Simulation summary

Within r2SCAN, Ca₅LaCu₁₆Al₇ intermetallic (No. 123) is found to have a bulk elastic modulus of 80 GPa. LuScMg₄Rh₄ intermetallic (No. 38) was studied in r2SCAN, where its bulk elastic modulus equals 100 GPa. Within r2SCAN, HfZn₃ intermetallic (No. 221) is found to have a bulk elastic modulus of 113 GPa. Na₇O₃(OH) (No. 160) was studied in r²SCAN+rVV10, where its bulk elastic modulus equals 43 GPa. Within r2SCAN, YPtAl intermetallic (No. 62) is found to have a bulk elastic modulus of 121 GPa. Na₃CuSc₂In₂S₈ (No. 10) was studied in r²SCAN+rVV10, where its bulk elastic modulus equals 61 GPa. cubic silver molybdate was studied in r²SCAN+U+rVV10, where its bulk elastic modulus equals 92 GPa. ZnAl₂SiN₄ (No. 26) was studied in r2SCAN, where its bulk elastic modulus equals 213 GPa. Within r²SCAN+U+rVV10, CoSeO₃·H₂O (No. 14) is found to have a bulk elastic modulus of 35 GPa. nickel tantalum oxide (Ni₅Ta₁₁O₃₂) (No. 65) was studied in r2SCAN, where its bulk elastic modulus equals 208 GPa. Within r2SCAN, actinium oxide (No. 60) is found to have a bulk elastic modulus of 109 GPa. Th₃As₂Se (No. 71) was studied in PBEsol, where its bulk elastic modulus equals 110 GPa. Within r²SCAN+U, titanium vanadium oxide (TiV₁₉O₂₀) (No. 79) is found to have a bulk elastic modulus of 185 GPa. Bi₄Nb₁₀TcTeO₃₆ (No. 2) was studied in r2SCAN, where its bulk elastic modulus equals 103 GPa. FeWN2 (P63mc) was studied in r2SCAN, where its bulk elastic modulus equals 299 GPa. Within r²SCAN+rVV10, radium germanide (RaGe₃) (No. 194) is found to have a bulk elastic modulus of 38 GPa. radium osmium oxide (Ra₂OsO₆) (No. 58) was studied in r2SCAN, where its bulk elastic modulus equals 74 GPa. Within r2SCAN, cesium yttrium fluoride (CsY₃F₁₀) (No. 225) is found to have a bulk elastic modulus of 97 GPa. Within r2SCAN, ordered Mg₀.₇₅Cd₀.₂₅O (No. 65) is found to have a bulk elastic modulus of 159 GPa. CuHg₂Te₂I (No. 36) was studied in r²SCAN+rVV10, where its bulk elastic modulus equals 35 GPa. Within r2SCAN, Sc₄HfSiO₄(AsO₄)₄ (No. 88) is found to have a bulk elastic modulus of 173 GPa. Within r2SCAN, zirconium niobium gallium carbide (Zr₃Nb₂Ga₃C) (No. 193) is found to have a bulk elastic modulus of 148 GPa. Within r²SCAN+rVV10, sodium titanium oxide (NaTi₅O₄) (No. 164) is found to have a bulk elastic modulus of 177 GPa. Ag₂BeSiTe₄ (No. 82) was studied in r2SCAN, where its bulk elastic modulus equals 50 GPa. Within PBEsol, scandium tantalum rhenium nitride (Sc₆Ta₅Re₃N₁₆) (No. 38) is found to have a bulk elastic modulus of 276 GPa. PaPt₅Al intermetallic (No. 123) was studied in r2SCAN, where its bulk elastic modulus equals 203 GPa. potassium zirconium nitride (KZr₂N₃) (No. 139) was studied in PBEsol, where its bulk elastic modulus equals 152 GPa. Within r2SCAN, potassium gallium arsenide (KGaAs₄) (No. 62) is found to have a bulk elastic modulus of 34 GPa. hafnium zirconium aluminum carbide (HfZr₂Al₁₂C₁₂) (No. 164) was studied in r2SCAN, where its bulk elastic modulus equals 186 GPa. Within r2SCAN, SrCaEr₆Ir₁₄Si₁₄ (No. 25) is found to have a bulk elastic modulus of 175 GPa. niobium molybdenum telluride (Nb₄MoTe₄) (No. 87) was studied in r2SCAN, where its bulk elastic modulus equals 63 GPa. Within r²SCAN+rVV10, CsK3Mg4F12 (Cmcm) is found to have a bulk elastic modulus of 69 GPa.